Calculated properties

Formula & Symmetry & Theory & Result \\
\hline
Ti3NbCu2 & P4mm & DFT-r2SCAN & volume 15 Å³/atom \\
hexagonal magnesium hafnium zirconium nitride Mg2HfZr3N6(11-23) & P63/mmc & DFT-r2SCAN & surface energy 2.7 J/m2 \\